nitrided Si(001)/SiO2 stack, Si atom (bonded to 1 F at 1.58 Å and 3 O at 1.61 Å; bonded to the added F; 5.7 Å into the amorphous SiO2 from the other interface) at a Si dangling bond (backed by three O) with added F (charge 0; 5.6 Å into the amorphous SiO2 from the interface) in a stack by PBEsol ΔSCF on HSE06 geometries (remark: atoms' shifts narrowly missed their lab check; one small model of the interface; the frozen core made Si's shifts 12% too large in test molecules; includes this model's interface dipole) -> core-level Si 2p binding-energy shift (relative to the mean line inside the Si without the defect) 4.15 eV, initial-state part of the Si 2p shift (relative to the mean line inside the Si without the defect) 1.74 eV, final-state (screening) part of the Si 2p shift (relative to the mean line inside the Si without the defect) 2.41 eV